{"compound": "(Y, F) co-substituted perovskite SrHfO3 (1 Y on Hf sites and 1 F on O sites per 8 formula units)", "system": "lowest arrangement found, stress-free, space group P1, pseudocubic axes a ≤ b ≤ c", "method": "DFT (LDA)", "remark": "the same calculation in r2SCAN+rVV10 missed its lab check", "frequency of the a-polarised soft phonon [1/cm]": 195, "b-axis soft-mode frequency [1/cm]": 237, "soft phonon frequency for polarization along c [1/cm]": 194, "Δε_soft/ε_ion along a": 0.18, "ratio of the soft-mode dielectric strength to the ionic permittivity along b": 0.09, "soft-mode fraction of the ionic dielectric constant along c": 0.13}
{"compound": "rutile polymorph of TiO2", "system": "(001) film strained 25% of the way to the lattice of RhO2, space group P42/mnm, the ideal rutile cell's axes a ≤ b", "method": "DFT-PBEsol", "remark": "the same calculation in r2SCAN+rVV10 missed its lab check; r2SCAN+rVV10 missed a lab check of how strain shifts anatase's soft mode; undoped rutile TiO2 comes out much too soft", "frequency of the a-polarised soft phonon [1/cm]": 103, "b-axis soft-mode frequency [1/cm]": 103, "soft phonon frequency for polarization along c [1/cm]": 77, "Δε_soft/ε_ion along a": 0.99, "ratio of the soft-mode dielectric strength to the ionic permittivity along b": 0.99, "soft-mode fraction of the ionic dielectric constant along c": 1}
{"compound": "rutile TiO2 with 2 Al for Ti and 1 O vacancy in 16 formula units", "system": "lowest arrangement found, (001) film at -2% biaxial strain, space group Cm, the ideal rutile cell's axes a ≤ b", "method": "DFT-PBEsol", "remark": "the same calculation in r2SCAN+rVV10 missed its lab check; the rutile cell can't hold a distortion that may lower it; functionals disagree on whether it's polar; the cell is polar, so this may be a frozen ferroelectric's response; r2SCAN+rVV10 missed a lab check of how strain shifts anatase's soft mode; undoped rutile TiO2 comes out much too soft", "frequency of the a-polarised soft phonon [1/cm]": 81, "b-axis soft-mode frequency [1/cm]": 81, "soft phonon frequency for polarization along c [1/cm]": 25, "Δε_soft/ε_ion along a": 0.35, "ratio of the soft-mode dielectric strength to the ionic permittivity along b": 0.35, "soft-mode fraction of the ionic dielectric constant along c": 0.94}
{"compound": "superlattice of alternating rutile TiO2 and SnO2 layers in the (110) orientation", "system": "2 and 1 cation planes in turn, stress-free, space group P2/m, the ideal rutile cell's axes a ≤ b", "method": "DFT-PBEsol", "remark": "the same calculation in r2SCAN+rVV10 missed its lab check; the rutile cell can't hold a distortion that may lower it; undoped rutile TiO2 comes out much too soft", "frequency of the a-polarised soft phonon [1/cm]": 198, "b-axis soft-mode frequency [1/cm]": 198, "soft phonon frequency for polarization along c [1/cm]": 42, "Δε_soft/ε_ion along a": 0.43, "ratio of the soft-mode dielectric strength to the ionic permittivity along b": 0.49, "soft-mode fraction of the ionic dielectric constant along c": 0.80}
{"compound": "anatase-type TiO2 with Ti-site co-doping by 1 Ga and 1 P per 16 formula units", "system": "lowest arrangement found, stress-free, space group P1, the ideal anatase cell's axes a ≤ b", "method": "r²SCAN+rVV10", "remark": "this method missed its lab check; the cell is polar, so this may be a frozen ferroelectric's response", "frequency of the a-polarised soft phonon [1/cm]": 257, "b-axis soft-mode frequency [1/cm]": 161, "soft phonon frequency for polarization along c [1/cm]": 319, "Δε_soft/ε_ion along a": 0.14, "ratio of the soft-mode dielectric strength to the ionic permittivity along b": 0.11, "soft-mode fraction of the ionic dielectric constant along c": 0.15}
{"compound": "rutile TiO2 with 2 Ti replaced by Ga and 1 oxygen vacancy in a supercell of 8 formula units", "system": "lowest arrangement found, (110) film at 0% biaxial strain, space group Cm, the ideal rutile cell's axes a ≤ b", "method": "r²SCAN+rVV10", "remark": "this method missed its lab check; functionals disagree on whether it's polar; for one orientation of the dopants; the cell is polar, so this may be a frozen ferroelectric's response; r2SCAN+rVV10 missed a lab check of how strain shifts anatase's soft mode; undoped rutile TiO2 comes out much too soft", "frequency of the a-polarised soft phonon [1/cm]": 22, "b-axis soft-mode frequency [1/cm]": 22, "soft phonon frequency for polarization along c [1/cm]": 138, "Δε_soft/ε_ion along a": 0.70, "ratio of the soft-mode dielectric strength to the ionic permittivity along b": 0.70, "soft-mode fraction of the ionic dielectric constant along c": 0.22}
{"compound": "superlattice of alternating rutile TiO2 and SiO2 layers in the (001) orientation", "system": "2 and 1 cation planes in turn, stress-free, space group P21/c, the ideal rutile cell's axes a ≤ b", "method": "r²SCAN+rVV10", "remark": "this method missed its lab check; undoped rutile TiO2 comes out much too soft", "frequency of the a-polarised soft phonon [1/cm]": 172, "b-axis soft-mode frequency [1/cm]": 171, "soft phonon frequency for polarization along c [1/cm]": 272, "Δε_soft/ε_ion along a": 0.49, "ratio of the soft-mode dielectric strength to the ionic permittivity along b": 0.50, "soft-mode fraction of the ionic dielectric constant along c": 0.95}
{"compound": "(Al, H) co-doped rutile TiO2 (1 Ti-site Al and 1 interstitial H in 8 f.u.)", "system": "lowest arrangement found, (110) film clamped to the lattice of SnO2, space group P1, the ideal rutile cell's axes a ≤ b", "method": "r²SCAN+rVV10", "remark": "this method missed its lab check; the cell is polar, so this may be a frozen ferroelectric's response; r2SCAN+rVV10 missed a lab check of how strain shifts anatase's soft mode; undoped rutile TiO2 comes out much too soft", "frequency of the a-polarised soft phonon [1/cm]": 81, "b-axis soft-mode frequency [1/cm]": 62, "soft phonon frequency for polarization along c [1/cm]": 81, "Δε_soft/ε_ion along a": 0.18, "ratio of the soft-mode dielectric strength to the ionic permittivity along b": 0.14, "soft-mode fraction of the ionic dielectric constant along c": 0.18}
{"compound": "perovskite polymorph of SrHfO3", "system": "(001) film at +1% biaxial strain, space group Pnma, pseudocubic axes a ≤ b", "method": "DFT (LDA)", "remark": "the same calculation in r2SCAN+rVV10 missed its lab check; r2SCAN+rVV10 missed a lab check of how strain shifts anatase's soft mode", "frequency of the a-polarised soft phonon [1/cm]": 133, "b-axis soft-mode frequency [1/cm]": 133, "soft phonon frequency for polarization along c [1/cm]": 125, "Δε_soft/ε_ion along a": 0.15, "ratio of the soft-mode dielectric strength to the ionic permittivity along b": 0.15, "soft-mode fraction of the ionic dielectric constant along c": 0.27}
{"compound": "Hf-alloyed SrTiO3 perovskite with 4 Hf on the Ti sublattice per 8 formula units", "system": "one quasi-random cell, stress-free, space group Cc, pseudocubic axes a ≤ b ≤ c", "method": "r²SCAN+rVV10", "remark": "this method missed its lab check; the cell is polar, so this may be a frozen ferroelectric's response; omits the quantum motion that keeps real SrTiO3 non-polar", "frequency of the a-polarised soft phonon [1/cm]": 162, "b-axis soft-mode frequency [1/cm]": 77, "soft phonon frequency for polarization along c [1/cm]": 77, "Δε_soft/ε_ion along a": 0.12, "ratio of the soft-mode dielectric strength to the ionic permittivity along b": 0.13, "soft-mode fraction of the ionic dielectric constant along c": 0.13}
{"compound": "perovskite GdScO3", "system": "(001) film at -3% biaxial strain, space group P21/m, pseudocubic axes a ≤ b", "method": "DFT (LDA)", "remark": "the same calculation in r2SCAN+rVV10 missed its lab check; r2SCAN+rVV10 missed a lab check of how strain shifts anatase's soft mode", "frequency of the a-polarised soft phonon [1/cm]": 180, "b-axis soft-mode frequency [1/cm]": 73, "soft phonon frequency for polarization along c [1/cm]": 88, "Δε_soft/ε_ion along a": 0.16, "ratio of the soft-mode dielectric strength to the ionic permittivity along b": 0.28, "soft-mode fraction of the ionic dielectric constant along c": 0.21}
{"compound": "perovskite SrTiO3", "system": "(001) film at -3% biaxial strain, space group I4cm, pseudocubic axes a ≤ b", "method": "DFT (LDA)", "remark": "the same calculation in r2SCAN+rVV10 missed its lab check; the cell is polar, so this may be a frozen ferroelectric's response; r2SCAN+rVV10 missed a lab check of how strain shifts anatase's soft mode; omits the quantum motion that keeps real SrTiO3 non-polar", "frequency of the a-polarised soft phonon [1/cm]": 186, "b-axis soft-mode frequency [1/cm]": 186, "soft phonon frequency for polarization along c [1/cm]": 175, "Δε_soft/ε_ion along a": 0.24, "ratio of the soft-mode dielectric strength to the ionic permittivity along b": 0.24, "soft-mode fraction of the ionic dielectric constant along c": 0.45}
{"compound": "a (100) superlattice of rutile TiO2 and GeO2", "system": "2 and 2 cation planes in turn, stress-free, space group Pmn21, the ideal rutile cell's axes", "method": "r²SCAN+rVV10", "remark": "this method missed its lab check; undoped rutile TiO2 comes out much too soft", "frequency of the a-polarised soft phonon [1/cm]": 270, "b-axis soft-mode frequency [1/cm]": 236, "soft phonon frequency for polarization along c [1/cm]": 112, "Δε_soft/ε_ion along a": 0.72, "ratio of the soft-mode dielectric strength to the ionic permittivity along b": 0.53, "soft-mode fraction of the ionic dielectric constant along c": 0.62}
{"compound": "periodically repeated stack of (001)-oriented TiO2 and SnO2 layers on a common anatase lattice", "system": "2 and 2 cation planes in turn, stress-free, space group Pmma, the ideal anatase cell's axes a ≤ b", "method": "DFT (LDA)", "remark": "the same calculation in r2SCAN+rVV10 missed its lab check", "frequency of the a-polarised soft phonon [1/cm]": 127, "b-axis soft-mode frequency [1/cm]": 41, "soft phonon frequency for polarization along c [1/cm]": 406, "Δε_soft/ε_ion along a": 0.58, "ratio of the soft-mode dielectric strength to the ionic permittivity along b": 0.41, "soft-mode fraction of the ionic dielectric constant along c": 0.85}
{"compound": "perovskite polymorph of CaHfO3", "system": "(001) film at +3% biaxial strain, space group P21/m, pseudocubic axes a ≤ b", "method": "r²SCAN+rVV10", "remark": "this method missed its lab check; r2SCAN+rVV10 missed a lab check of how strain shifts anatase's soft mode", "frequency of the a-polarised soft phonon [1/cm]": 101, "b-axis soft-mode frequency [1/cm]": 69, "soft phonon frequency for polarization along c [1/cm]": 163, "Δε_soft/ε_ion along a": 0.35, "ratio of the soft-mode dielectric strength to the ionic permittivity along b": 0.66, "soft-mode fraction of the ionic dielectric constant along c": 0.14}
{"compound": "perovskite polymorph of BaZrO3", "system": "(001) film at -1% biaxial strain, space group I4/mcm, pseudocubic axes a ≤ b", "method": "r²SCAN+rVV10", "remark": "this method missed its lab check; r2SCAN+rVV10 missed a lab check of how strain shifts anatase's soft mode", "frequency of the a-polarised soft phonon [1/cm]": 125, "b-axis soft-mode frequency [1/cm]": 125, "soft phonon frequency for polarization along c [1/cm]": 126, "Δε_soft/ε_ion along a": 0.41, "ratio of the soft-mode dielectric strength to the ionic permittivity along b": 0.41, "soft-mode fraction of the ionic dielectric constant along c": 0.48}